Crystal; Symmetry; System; Functional; Remark; Result
LaGa₂Al₂; Fmmm, #69; -; rev-vdW-DF2; -; density of states N(E) averaged over approximately EF ± 0.4 eV 0.442 states/eV per atom
ScAgSe2; R3m; +1.5% uniaxial strain along [0001]; r²SCAN; -; static relative permittivity 17.4
CaMg₅Sb₄; P3̄m1, #164; -; PET-OMAD-S (machine-learned potential); without LO-TO splitting; maximum zone-center phonon frequency (no LO-TO splitting) 244 1/cm
BeZn₃Se₄; Pm, #6; +1.6% (010) biaxial strain; r2SCAN0; -; theoretical energy band gap 3.71 eV
Al₅N₂AsSb₂; R3m, #160; -; PET-OMAD-S (machine-learned potential); -; minimum optical phonon frequency ω_min at the Γ point (imaginary modes negative) -44.43 1/cm
PdInSn; F4̄3m, #216; -; GGA-PBEsol; -; "elastic tensor component C44 30.13 GPa; νH 0.355; aggregate compressional wave velocity VP 3.858 km s⁻¹; aggregate shear-wave velocity VS 1.827 km s⁻¹; Debye temperature from elastic constants 219.2 K"
BaBe₂N₂; I4/mcm, #140; -; GGA-PBEsol; -; V/N 13.2 Å3/atom
V2NbMoC3; R3m; -; GGA-PBEsol; -; "density of states N(E) averaged over approximately EF ± 0.2 eV 0.568 states/eV per atom; VRH shear modulus G 124.7 GPa; polycrystalline Young's modulus (Hill) 325.3 GPa; elastic tensor component C11 497.2 GPa; elastic tensor component C12 161.4 GPa; elastic tensor component C13 170.9 GPa"